Simulation summary

| crystal | space group | functional | result |
|---|---|---|---|
| RbEuI3 | Cmcm | r2SCAN+rVV10 | largest phonon frequency in the Brillouin zone 141 cm-1; ωLO,max at Γ 141 cm-1; average phonon frequency 67 cm-1; Debye temperature from the mean phonon frequency 129 K; max. phononic bandgap width 0 cm-1; ZPVE 12.5 meV/atom |
| GaLa₂O₇Sb | Imma | r²SCAN | largest phonon frequency in the Brillouin zone 717 cm-1; average phonon frequency 328 cm-1; Debye temperature from the mean phonon frequency 630 K; max. phononic bandgap width 0 cm-1; ZPVE 61.1 meV/atom; heat capacity per unit mass at constant volume and 298 K 0.374 J/g·K |